Computed values

[DFT (PBEsol)] Ti4C3O in Cmmm: heat of formation = -1.43 eV atom⁻¹
[hybrid DFT (HSE06)] Pb2AlBiO6 in Fm-3m: heat of formation = -1.39 eV atom⁻¹
[DFT (PBEsol)] Hf5Mn4Ru in P4/mmm: heat of formation = -0.29 eV atom⁻¹
[DFT (r2SCAN)] Ge1 O4 Ru1 in Cmmm: heat of formation = -1.43 eV atom⁻¹